First-principles data

rhombohedral LaAlO3, nearest-neighbor F_O–Vac_O pair, lowest-energy structure on the migration pathway | r2SCAN (remark: rough, as the host's stress is far from linear; the pair may not be bound; a rival form or path lies close; not checked against measurements) | algebraically smallest eigenvalue of Pij, the elastic dipole tensor, in the +3 charge state with EF at the valence-band edge (positive if the crystal expands) 0.1 eV | second-largest principal value of the elastic dipole tensor Pij at q = +3 with the Fermi level at the valence band edge (positive sign for expansion) 1.5 eV | highest elastic dipole principal value for the defect with charge +3, Fermi level at the top of the valence band (expansion positive) 4.8 eV
4H-SiC, nearest-neighbor S_Si–Vac_Si pair, lowest-energy structure on the migration pathway | DD-r²SCAN (remark: a rival form or path lies close; the supercell may bias an open shell's anisotropy; not checked against measurements) | algebraically smallest eigenvalue of Pij, the elastic dipole tensor, in the +1 charge state with EF at the valence-band edge (positive if the crystal expands) -32.4 eV | second-largest principal value of the elastic dipole tensor Pij at q = +1 with the Fermi level at the valence band edge (positive sign for expansion) -7.8 eV | highest elastic dipole principal value for the defect with charge +1, Fermi level at the top of the valence band (expansion positive) 0.6 eV